| Compound | System | Theory | Computed energy gap [eV] | experiment |
|---|---|---|---|---|
| α-gallium sesquioxide | at p = 1.5 GPa | mBJ | 4.59 | Ga2O3 (α, corundum, R-3c) at ambient pressure: band gap = 5.1 eV |